DFT results

TPSS gives Hf$_{2}$Ti$_{2}$Se$_{5}$S$_{3}$ (space group P1) (remark: doubtful: it includes the strain energy of another functional's geometry) an energy of mixing from HfTiS4 and HfTiSe4 in the C2/c structure of 1.900 meV/atom.